First-principles data

- Laves phase Bi₂Rb, (111) surface plane: r2SCAN work function 2.41 eV
- PtLaSi₂ [#63], (001) surface plane: r2SCAN work function 3.82 eV
- Ni₆Sc₂B [#225], (111) surface plane: r2SCAN work function 4.45 eV
- Mn₂TbGe₂ [#139], (112) surface plane: r2SCAN work function 4.20 eV